{"compound": "threefold-coordinated Ga atom with one dangling bond and three N neighbours, near the interface between SiO2 and the polar faces of GaN", "system": "0.7 Å into the GaN from interface 1, the Ga face, (0001), of GaN against SiO2, total charge 0, reaction: among the atoms of Ga-H + NH3, a step that breaks Ga-H and N-H and forms Ga-N and H-H", "method": "HSE06", "remark": "one path at one site in one model; a more direct path may be much lower; not checked against measurements", "transition-state energy E_TS referenced to the isolated neutral passivated dangling bond and NH3(g) [eV]": 0.29}